Task: estimate the DFT (PBEsol) result for MgZn2S2Te (Imm2) (remark: doubtful).
Answer: average ε∞ 6.293, average lattice thermal conductivity at 300 K 8.078 W/mK, κl,avg (300 K, no isotope scattering) 8.382 W/mK and zero-frequency electronic refractive index (directional average) 2.509

Q: What does DFT (PBEsol) give for YTiNO2 (I2_12_12_1, no. 24)?
A: The average ε∞ is 8.076 and the zero-frequency electronic refractive index (directional average) is 2.842.

Task: estimate the DFT (PBEsol) result for GeAl2O4 (Ama2, no. 40).
Answer: average ε∞ 3.367 and zero-frequency electronic refractive index (directional average) 1.835

Q: What does r2SCAN meta-GGA give for ordered Ga2Si0.5Ge1.5O7 (R-3m, no. 166) (same cell size and shape as In4SiGe3O14) (remark: doubtful)?
A: The average ε∞ is 4.866 and the zero-frequency electronic refractive index (directional average) is 2.206.

Q: What does DFT (PBEsol) give for ordered Cs0.75Rb0.25Sr0.5Ca0.5As (Fmm2, no. 42) (remark: doubtful)?
A: The average ε∞ is 6.284 and the zero-frequency electronic refractive index (directional average) is 2.507.

Task: estimate the r²SCAN+D4 result for Ga4P3As (P3m1) (+0.5% biaxial strain in the (11-20) plane).
Answer: average ε∞ 9.635 and zero-frequency electronic refractive index (directional average) 3.104

Task: estimate the DFT (PBEsol) result for CdIn2SiP4 (I-42m, no. 121) (remark: doubtful).
Answer: average ε∞ 11.14 and zero-frequency electronic refractive index (directional average) 3.337

Task: estimate the DFT (PBEsol) result for KTe (Pbam) (-2.4% biaxial strain in the (001) plane, other dimensions held) (remark: doubtful).
Answer: average ε∞ 9.132 and zero-frequency electronic refractive index (directional average) 3.022

Q: What does DFT (PBEsol) give for Ag7TaO6 (R3) (remark: doubtful)?
A: The average ε∞ is 7.302 and the zero-frequency electronic refractive index (directional average) is 2.702.

Q: What does DFT (PBEsol) give for RbKPo (I-4m2, no. 119)?
A: The average ε∞ is 3.920 and the zero-frequency electronic refractive index (directional average) is 1.980.

Task: estimate the r²SCAN+D3(BJ)-ATM result for KCaBiI6 (P312) (+1.6% biaxial strain in the (0001) plane, other dimensions held).
Answer: average ε∞ 3.762, zero-frequency electronic refractive index (directional average) 1.940 and Δn (ne − no) -0.138

Q: What does r2SCAN meta-GGA give for NaLi2O3 (R32)?
A: The average ε∞ is 2.631, the zero-frequency electronic refractive index (directional average) is 1.622 and the Δn (ne − no) is 0.270.

Task: estimate the AM05 result for Cs2HfF6 (P-3m1, no. 164).
Answer: average ε∞ 2.298, zero-frequency electronic refractive index (directional average) 1.516 and Δn (ne − no) -0.025

Q: What does AK13 give for RbKCdO2 (I4mm)?
A: The average ε∞ is 2.750, the zero-frequency electronic refractive index (directional average) is 1.658 and the Δn (ne − no) is 0.157.

Q: What does r2SCAN meta-GGA give for ordered In0.4Ga0.2Al0.4N (R3m, no. 160) (remark: doubtful)?
A: The average ε∞ is 5.753 and the zero-frequency electronic refractive index (directional average) is 2.399.

Q: What does DFT (PBEsol) give for CsI2 (C2/m, no. 12) (+2% (100) biaxial strain, out-of-plane dimension fixed)?
A: The average ε∞ is 4.357 and the zero-frequency electronic refractive index (directional average) is 2.087.

Task: estimate the DFT (PBEsol) result for CdZn5SSe5 (Cm, no. 8) (applied [001]–[010] shear of +2.4%) (remark: doubtful).
Answer: average ε∞ 7.155 and zero-frequency electronic refractive index (directional average) 2.675

Q: What does r²SCAN+D3(BJ)-ATM give for YScO4 (Cm, no. 8) ((010)-plane biaxial strain: +2%)?
A: The average ε∞ is 4.187 and the zero-frequency electronic refractive index (directional average) is 2.046.

Q: What does DFT (PBEsol) give for CaMgZnWO6 (R3, no. 146)?
A: The average ε∞ is 4.720, the zero-frequency electronic refractive index (directional average) is 2.172 and the Δn (ne − no) is 0.054.

Q: What does r2SCAN meta-GGA give for Cs3BrCl2 (Cmcm)?
A: The average ε∞ is 2.381 and the zero-frequency electronic refractive index (directional average) is 1.543.

Task: estimate the DFT (PBEsol) result for K2RuO2Cl4 (I4/mmm, no. 139).
Answer: average ε∞ 3.248 and zero-frequency electronic refractive index (directional average) 1.802

Q: What does DFT (PBEsol) give for Li2PbGeTe3Se (Cm, no. 8) (remark: doubtful)?
A: The average ε∞ is 12.58 and the zero-frequency electronic refractive index (directional average) is 3.547.

Q: What does DFT (PBEsol) give for KAuTe2 (P4/mbm, no. 127) (remark: doubtful)?
A: The average ε∞ is 11.06, the average lattice thermal conductivity at 300 K is 1.163 W/mK, the in-plane (⊥ c) lattice thermal conductivity at 300 K is 0.364 W/mK, the c-axis κ_lat at 300 K is 2.760 W/mK, the κl,avg (300 K, no isotope scattering) is 1.167 W/mK and the zero-frequency electronic refractive index (directional average) is 3.325.

Task: estimate the DFT-LDA result for ordered Mg0.75Cd0.25Te0.5S0.5 (Cmm2, no. 35).
Answer: average ε∞ 5.655 and zero-frequency electronic refractive index (directional average) 2.378